monoclinic Fe$_{2}$CrO$_{5}$ [C2/c], neutral iron vacancy defect, 48 atoms per supercell | DFT-PBEsol | mean outward shift of the defect site's first shell of neighbours: 0.133 Å | largest shift of a host atom: 0.225 Å
Zr4NiS8 [C2/m] | PET-OMat-S (machine-learned potential) (remark: without LO-TO splitting) | highest zone-center phonon: 330 cm⁻¹
InSb-IV [Cmcm], vanadium incorporated on the indium sublattice (site 2 of 2), 1-in-12 replacement | DFT (r2SCAN) | density of states within about 0.4 eV of the Fermi level: 0.325 states/eV per atom | spin polarisation near the Fermi level: 6.79 % | net spin moment of the cell: 2.733 μB | largest spin moment on one atom: 2.514 μB
trigonal Hg$_{2}$Zn$_{2}$SeTe$_{3}$ [P3m1], (11$\bar{2}$0) face, film 4.4 angstroms in thickness | DFT (r2SCAN) | surface energy: 0.2 J/m²
Sr2RhPt3Si4 [P-4m2], Eu substituting for Sr, 1 in 8 | DFT (r2SCAN) | substitution energy: -0.5 eV
Zr6MnIn2 [P-62m], neutral In vacancy, 27-atom cell, from the pure elements | hybrid DFT (HSE06) (remark: doubtful: it includes the strain energy of another functional's geometry) | formation energy: 3.1 eV
tetragonal Mg$_{2}$Y$_{3}$Ag [P4/mmm], (110) face, film 10.4 angstroms in thickness | r2SCAN+SOC | work function: 3.6 eV
LaAu2Ag2 [I4/mmm], (101) surface, 11.5 Å film | optB88-vdW | calculated band gap: 0.0 eV
tetragonal SrLaTi$_{2}$O$_{6}$ [I$\bar{4}$2m], neutral lanthanum-on-strontium antisite, 40-atom supercell, referenced to the pure elements | hybrid DFT (HSE06) (remark: doubtful: it includes the strain energy of another functional's geometry) | formation energy: 0.0 eV
tetragonal PbSn$_{4}$Te$_{5}$ [I4/m] | DFT (r2SCAN) | volume: 33 Å³ per atom
orthorhombic KHfBr$_{2}$Cl [Cmcm] | DFT (r2SCAN) | formation energy: -1.6 eV per atom
trigonal Zr$_{6}$RuBi$_{2}$ [P31m], tantalum incorporated on the zirconium sublattice (13-fold site), 1-in-18 replacement | r2SCAN+SOC (remark: doubtful: it includes the strain energy of another functional's geometry) | substitution energy: 1.5 eV
CsRbTe3 [Cmc21], (110) surface, 20.5 Å film | PET-OMat-S (machine-learned potential) | surface energy: 0.1 J/m²
hexagonal ZrAuCu [P$\bar{6}$m2], (11$\bar{2}$0) face, film 6.7 angstroms in thickness | HISS | density of states within about 0.2 eV of the Fermi level: 0.819 states/eV per atom
monoclinic KSnH [P2$_{1}$/m], (010) face, film 13.7 angstroms in thickness | DFT (r2SCAN) | electron affinity: 2.5 eV
trigonal NiCu$_{5}$ [P$\bar{3}$m1], (10$\bar{1}$0) face, film 4.3 angstroms in thickness | DFT-PBEsol | work function: 4.8 eV
rhombohedral Ba$_{2}$LaTaO$_{6}$ [R$\bar{3}$], gold incorporated on the tantalum sublattice, 1-in-4 replacement | MS1 (remark: doubtful: it includes the strain energy of another functional's geometry) | substitution energy: 10.1 eV
Pt5Cu7 [P3m1], Ga substituting for Pt (site 2 of 5), 20% Ga | DFT (LDA) | density of states within about 0.4 eV of the Fermi level: 0.477 states/eV per atom
monoclinic RbGeBr$_{2}$I [P2$_{1}$/m] | DFT (LDA) | calculated widest gap near the Fermi level: 2.374 eV | calculated gap between filled and empty levels: 2.374 eV
Y$_{2}$ZnIn, (110)-oriented slab, ≈10 Å thick, In → Al substitution at the outermost In sites | hybrid DFT (HSE06) | density of states within about 0.2 eV of the Fermi level: 0.776 states/eV per atom
BaIrPdO6 [P312], (11-20) surface, 10.5 Å film | BEEF-vdW (remark: doubtful: it includes the strain energy of another functional's geometry) | surface energy: 0.9 J/m²
monoclinic IrPTe [P2$_{1}$/c], (001) face, film 6.0 angstroms in thickness | vdW-DF-C09 (remark: doubtful: it includes the strain energy of another functional's geometry) | surface energy: 1.3 J/m²
CuInS2 [Pna21], (010) surface, 7.7 Å film | DFT (LDA) (remark: doubtful: it includes the strain energy of another functional's geometry) | surface energy: 0.6 J/m²
ThCr2Si2-type GdIr$_{2}$Si$_{2}$ | DFT (r2SCAN) (remark: not the ground state) | density of states within about 0.2 eV of the Fermi level: 0.302 states/eV per atom | spin polarisation near the Fermi level: 6.46 % | largest spin moment on one atom: 7.107 μB